Simulation summary

RuTa2O7F (Cmmm); r²SCAN; number of electrons in occupied 4d states per Ru atom: 5.5; Ru 4d-band center vs. VBM (occupied states): -4.51 eV; number of electrons in occupied 5d states per Ta atom: 2.2; Ta 5d-band center vs. VBM (occupied states): -4.70 eV; number of electrons in occupied 2p states per O atom: 4.8; O 2p-band center vs. VBM (occupied states): -3.33 eV
Ba3Sr3As2P4 (P-62m); r2SCAN+rVV10 shifted to the HSE06 gap; ordinary index n_o at 589 nm (E ⊥ c): 2.99; RI at 589 nm (along c): 3.77
Sc5TiAl6 (Immm); r²SCAN; formation energy per atom: -0.4 eV/atom
Na2PuSn3Se6 (C2/m); r2SCAN+rVV10; effective mass of holes at an angle of 15° to [101]: 0.51 m_e; effective mass of holes at an angle of 15° to [10−1]: 0.86 m_e; hole effective mass along b: 3.3 m_e
Ba3CeScS6 (R-3c); HSE06; calculated smallest direct gap: 2.75 eV
TaPt5Zn4 (P4/mmm); r²SCAN; plasma energy: 5.90 eV; root mean square (RMS) electron velocity on the Fermi surface: 8.34 ×10⁵ m/s; ρλ: 12.4 ×10⁻¹⁶ Ω m²; smallest intraband plasma frequency: 5.82 eV; ħω_p (max): 6.07 eV; ρλ along the most favorable axis: 12.1 ×10⁻¹⁶ Ω m²
Y2ZrIr2 (Immm); r²SCAN; C_abs/V of a small sphere in water (400–700 nm): 15 μm²/μm³; C_abs/V of a small sphere in water (700–1350 nm): 5.4 μm²/μm³
NaLa2PaN4 (Fmm2); r²SCAN; m_h* along c: 0.88 m_e; a-axis hole effective mass: 0.95 m_e; hole effective mass along b: 8.7 m_e
ZrNbMn (I4mm); r2SCAN + spin-orbit coupling; magnetic anisotropy energy density: 0.74 MJ/m³; magnetocrystalline energy: 0.26 meV per magnetic atom; magnetocrystalline anisotropy field μ₀H_A: 3.7 T; magnetic hardness parameter √(K/(μ₀M_s²)): 1.90; upper limit of the energy product: 52 kJ/m³; spin magnetization μ₀M: 0.51 T
Ti3NbAl2 (P-3m1); r²SCAN; magnetic moment on the niobium atom: -0.03 μ_B
BaAgGa2Si (Imm2); r²SCAN; imaginary part of the interband dielectric function at 3 eV: 16; imaginary part of the interband dielectric function at 5 eV: 6.7
KDyW2O8 (C2/c); HSE06 (remark: 4f levels left out); calculated smallest direct gap: 5.19 eV; calculated band gap in the presence of spin-orbit coupling: 5.13 eV; calculated direct band gap with SOC: 5.14 eV
Ba4ErRu3O12 (Cm); r²SCAN; ρ: 6.97 g/cm^3
Mg2C3 (C2/m); r²SCAN; volume: 11 Å³/atom
Au3InSn (Pmmn); r²SCAN; N(E_F) including spin-orbit coupling: 0.38 per eV per atom
La2RhAgZn (P21/m); r²SCAN; volume: 25 Å³/atom